Q: What does r²SCAN+rVV10 give for a surface O atom (bonded to H and 3 Y; 0.5 Å below the adsorbate-free surface's top heavy atom) beside reacted acetic acid (split into C2H3O2 (on Y) and H (on O)) on fluorinated bixbyite Y2O3(111), with 3.1 bridging F per nm² (coverage 0.52 per nm²) (remark: other products may be lower)?
A: The bond length O-H is 0.96 Å, the shortest bond length O-Y is 2.34 Å and the longest bond length O-Y is 2.46 Å.

Task: estimate the r²SCAN+rVV10 result for an O atom (bonded to H and C, and to Ti of the surface) of intact adsorbed BuOH on hydroxylated anatase TiO2 (001) facet with 4.7 singly coordinated OH groups per nm² (surface coverage 0.78 nm⁻²) (remark: the real surface's full reconstruction is left out).
Answer: bond length O-H 0.96 Å, bond length O-C 1.45 Å, bond length O-Ti (to the surface) 2.16 Å and height above the adsorbate-free surface's top heavy atom 0.6 Å

Q: What does r²SCAN+rVV10 give for a surface O atom (bonded to H and Hf, and to Hf of the adsorbate; donating an H bond to O; 0.3 Å below the adsorbate-free surface's top heavy atom; one of 2 alike) beside reacted Hf(NEtMe)4 (turned into C12H33HfN4 (with H from the slab, on Hf and O)) on hydroxylated monoclinic HfO2(-111) slab carrying 2.3 terminal OH groups, 2.3 bridging OH groups and 2.3 H2O molecules per square nanometer of surface (surface coverage 0.76 nm⁻²) (remark: other products may be lower)?
A: The bond length O-H is 0.98 Å, the bond length O-Hf is 2.20 Å, the bond length O-Hf (to the adsorbate) is 2.18 Å and the hydrogen-bond length from H to its acceptor (donated to O) is 1.83 Å.

Task: estimate the r²SCAN+rVV10 result for a surface O atom (bonded to H and Zn, and to Ga of the adsorbate; 0.6 Å above the adsorbate-free surface's top heavy atom) beside the adsorbed product of the step O-H* + GaCl3 → O-GaCl2* + HCl on hydroxyl-covered wurtzite-type ZnO(0001) bearing 5.6 bridge-bonded OH groups per square nanometer (surface coverage 0.92 nm⁻²) (remark: the slab has an unscreened polarization field; the product may have lower forms).
Answer: bond length O-H 0.96 Å, bond length O-Zn 2.04 Å and bond length O-Ga (to the adsorbate) 1.90 Å

Q: What does r²SCAN+rVV10 give for an O atom (bonded to H and C, and to Cu of the surface) of intact adsorbed tBuOH on clean (111) surface of copper (surface coverage 1.14 nm⁻²)?
A: The bond length O-H is 0.97 Å, the bond length O-C is 1.47 Å, the bond length O-Cu (to the surface) is 2.16 Å and the height above the adsorbate-free surface's top heavy atom is 2.2 Å.

Task: estimate the r²SCAN+rVV10 result for a surface O atom (bonded to H and Si, and to Ga of the adsorbate; donating an H bond to N; 0.9 Å below the adsorbate-free surface's top heavy atom) beside intact adsorbed GaMe3 on amorphous Si2N2O with 1.7 NH2, 3.4 OH and 3.4 NH per nm² (coverage 0.85 per nm²) (remark: one small patch, and a learned potential made the glass; the surface is metastable, as it has a lower form).
Answer: bond length O-H 0.98 Å, bond length O-Si 1.67 Å, bond length O-Ga (to the adsorbate) 2.16 Å and hydrogen-bond length from H to its acceptor (donated to N) 2.10 Å

Task: estimate the r²SCAN+rVV10 result for an O atom (in C4H11O3Si; bonded to H and Si; accepting an H bond from O, donating an H bond to O) of the adsorbed product of the step O-Si(OEt)3* + H2O → O-Si(OH)(OEt)2* + EtOH (earlier: Si(OEt)4 binds at O-H and loses OEt as EtOH) on am-InGaZnO4 with a surface OH concentration of 6.9 per nm² (surface coverage 0.86 nm⁻²) (remark: one small patch, and a learned potential made the glass; the surface is metastable, as it has a lower form; the product may have lower forms).
Answer: bond length O-H 1.00 Å, bond length O-Si 1.63 Å, hydrogen-bond length from H to its acceptor (accepted from O) 1.76 Å, hydrogen-bond length from H to its acceptor (donated to O) 1.68 Å and height above the adsorbate-free surface's top heavy atom 0.6 Å

Task: estimate the r²SCAN+rVV10 result for a surface O atom (bonded to H and Zr; accepting an H bond from N; 0.4 Å above the adsorbate-free surface's top heavy atom) beside intact adsorbed benzotriazole on OH-terminated m-ZrO2(-111) (4.5 bridging OH nm⁻²) (surface coverage 0.75 nm⁻²) (remark: at best metastable, as a reacted form is lower; a bond of the surface opens).
Answer: bond length O-H 0.96 Å, bond length O-Zr 2.12 Å and hydrogen-bond length from H to its acceptor (accepted from N) 1.48 Å

Q: What does r²SCAN+rVV10 give for a surface O atom (bonded to H and Si, and to Hf of the adsorbate; level with the adsorbate-free surface's top heavy atom; one of 2 alike) beside intact adsorbed HfCl4 on Si(111), with one OH on each top Si atom (coverage 0.87 per nm²) (remark: an idealized termination)?
A: The bond length O-H is 0.97 Å, the bond length O-Si is 1.74 Å and the bond length O-Hf (to the adsorbate) is 2.32 Å.

Task: estimate the r²SCAN+rVV10 result for an O atom (in C12H29O4Zr; bonded to H, C and Zr; donating an H bond to O) of reacted Zr(OiPr)4 (turned into C12H29O4Zr (with H from the slab, on O)) on α-cristobalite SiO2(101) with 4.9 single silanols per nm² (coverage 0.61 per nm²) (remark: other products may be lower).
Answer: bond length O-H 0.97 Å, bond length O-C 1.46 Å, bond length O-Zr 2.34 Å, hydrogen-bond length from H to its acceptor (donated to O) 1.94 Å and height above the adsorbate-free surface's top heavy atom 1.0 Å